Computed values

Crystal; Symmetry; System; Functional; Remark; Cell spin magnetic moment [Bohr magnetons]; Largest local magnetic moment (spin contribution) [Bohr magnetons]
Hf3TiS8; P2/m; neutral S vacancy (site 1 of 4), 24-atom cell; PBE+D3(BJ); doubtful: the moment doesn't fit the electron count, so bands are partly filled on this k-mesh; 1.776; 0.546
rhombohedral Na₂MgC₂O₆; R3̄; point defect Pb_Na, site fraction 1/8; r²SCAN+D3(BJ); -; 1; 0.202